First-principles data

According to BLYP, Co₂HfSc (Fm3̄m) (remark: doubtful: it includes the strain energy of another functional's geometry) has a formation energy from the elements of -0.45 eV/atom.

At the PBEsol level, InSc₂YN₄ (P2/m) shows a formation energy from the elements of -1.43 eV/atom.